Computed values

NbHf2CN2 [P-3m1, no. 164] by PET-OMat-S (machine-learned potential) => formation energy -1.29 eV/atom